Simulation summary

formula	symmetry	case	method	theoretical band gap [eV]
In₂GaAlAs₄	Cm	-	LAK	1.0
Rb₂Pt₃S₄	Fmmm	-	HSE06@PBE	2.4
zeta-Ta₄C₃	-	-	LDA	0.0
SnZnS₂	-	isolated sheet, 2L, θ = 0°, S-over-hollow registry	HSE06	0.0